First-principles data

PET-OMat-S+D3(BJ) (machine-learned potential) predicts that Cr at the Ge position in kesterite-type ZnCu₂GeS₄ (on 1 of 4 sublattice sites) has a substitution energy of -0.10 eV.
HSE06 hybrid DFT gives neutral interstitial Ga in Ga₂SrB₂O₇ in Cmcm, orthorhombic (48-atom supercell, elemental reference states) a ΔEf of 4.93 eV.
r²SCAN+D3(BJ) predicts that a 2D slab of AuF₂ in Cmce, orthorhombic (1-layer slab) has a work function of 6.53 eV.
r2SCAN meta-GGA predicts that Mg₂TeS₅ in C2/c, monoclinic has an electronic density of states near the Fermi level (within about 0.4 eV) of 0.149 states/eV per atom.